Simulation summary

At the r2SCAN level, cubic CsPbBr<sub>3</sub> (Pm-3m) shows a mean electron mass of 0.22 electron masses. According to WC, Sc5InN6 (P2/m) (+1.6% biaxial strain in the (001) plane) has a mean electron mass of 0.26 electron masses. At the LDA level, ordered Hf<sub>0.75</sub>Zr<sub>0.25</sub>O<sub>2</sub> (Pmm2) (under uniaxial strain of -1% in the [001] direction) shows a mean electron mass of 0.74 electron masses. According to PBEsol, Lu<sub>2</sub>YSc<sub>3</sub>O<sub>9</sub> (P3m1) (+3% biaxial strain parallel to (0001), zero out-of-plane strain) has a mean electron mass of 1.43 electron masses. At the PBEsol level, BaScGeH (P3m1) (constrained to the BaAlGeH lattice) shows a mean electron mass of 1.09 electron masses. According to PBEsol, Ga3AlIn2N6 (P31m) (-3% uniaxial strain along [1-100]) has a mean electron mass of 0.14 electron masses. At the LDA level, YScB<sub>2</sub>O<sub>6</sub> (R-3) (biaxially strained by +3% in the (0001) plane) shows a mean electron mass of 1.34 electron masses. At the PBE+D3(BJ) level, 2H-WSSe (P63mc) (+2% biaxial strain in the (0001) plane) shows a mean electron mass of 0.54 electron masses. At the PBE level, ordered AlP<sub>0.6</sub>As<sub>0.4</sub> (R3m) shows a mean electron mass of 0.33 electron masses. At the PBEsol level, ordered W<sub>0.75</sub>Mo<sub>0.25</sub>Se<sub>2</sub> (P-6m2) (+1% biaxial strain parallel to (0001), zero out-of-plane strain) shows a mean electron mass of 0.51 electron masses. According to PBE+D3, Cs2FCl (R-3m) has a mean electron mass of 0.42 electron masses. According to PBE, Sn2GeSiO8 (I-4) has a mean electron mass of 0.19 electron masses. According to r²SCAN+D4, MgZnCl4 (C2/m) (-1.6% biaxial strain in the (100) plane) (remark: doubtful) has a mean electron mass of 0.50 electron masses. According to PBE, AgYO<sub>2</sub> (R-3m) has a mean electron mass of 0.31 electron masses. At the r²SCAN+rVV10 level, Pb<sub>2</sub>TiSnO<sub>6</sub> (P4/mmm) (remark: doubtful) shows a mean electron mass of 0.76 electron masses. According to PBE, ordered Sr<sub>0.5</sub>Ca<sub>0.5</sub>TiO<sub>3</sub> (Imm2) has a mean electron mass of 0.76 electron masses. According to PBE, ordered Mg<sub>0.25</sub>Cd<sub>0.25</sub>Zn<sub>0.5</sub>O (Pm) (biaxially strained by +3% in the (100) plane) has a mean electron mass of 0.16 electron masses. According to WC, NaCuS (P4/nmm) (biaxially strained by +1% in the (001) plane) has a mean electron mass of 0.10 electron masses. According to PBE, ordered PbZr<sub>0.5</sub>Hf<sub>0.5</sub>O<sub>3</sub> (P4/mmm) (remark: doubtful) has a mean electron mass of 0.26 electron masses. At the PBEsol+D3(BJ) level, ordered Sn<sub>0.25</sub>Ge<sub>0.25</sub>Si<sub>0.5</sub>O<sub>2</sub> (P3) shows a mean electron mass of 0.71 electron masses. According to LDA, LaYO3 (P-3m1) (-1.6% biaxial strain in the (0001) plane) (remark: doubtful) has a mean electron mass of 1.09 electron masses. According to PBEsol, Bi2FeGaO6 (R3) (remark: doubtful) has a mean electron mass of 6.57 electron masses. At the WC level, ZrSn<sub>3</sub>S<sub>8</sub> (R-3m) shows a mean electron mass of 0.52 electron masses. At the revTPSS level, ordered Hf<sub>0.5</sub>Zr<sub>0.25</sub>Ti<sub>0.25</sub>O<sub>2</sub> (I-42m) shows a mean electron mass of 2.83 electron masses. At the r2SCAN level, a sheet of TiPt<sub>2</sub>S<sub>2</sub>Se<sub>4</sub> (uniaxial ε = +2% along the shortest lattice translation) (remark: doubtful: the k-points may have missed a band edge, or a crossing of bands) shows a mean electron mass of 1.10 electron masses. According to PBE, SiO<sub>2</sub> (I4/mmm) (under an applied pressure of 12 GPa) has a mean electron mass of 0.63 electron masses. In the lab, SiO2 (amorphous) shows an electron mass of 0.5 m_e (film, tunnelling effective mass, thermally grown thin oxide, Fowler-Nordheim tunnelling). At the PBE level, Sr<sub>2</sub>HgB<sub>2</sub>O<sub>6</sub> (R-3m) shows a mean electron mass of 0.36 electron masses. At the PBEsol level, NaMnAs (P4/nmm) (remark: doubtful: the gap is so narrow that the bands may be inverted) shows a mean electron mass of 1.72 electron masses. At the LDA level, a sheet of MnSb<sub>2</sub>Se<sub>2</sub>Te<sub>2</sub> (remark: doubtful: the gap is so narrow that the bands may be inverted) shows a mean electron mass of 0.81 electron masses. At the LDA level, GeF2 (P212121) (-1.5% biaxial strain in the (100) plane) (remark: doubtful) shows a mean electron mass of 1.18 electron masses. According to PBEsol, InGaAlAs<sub>3</sub> (Pmm2) has a mean electron mass of 0.04 electron masses. According to vdW-DF-cx, Mg3Zn2O5 (R-3m) has a mean electron mass of 0.29 electron masses.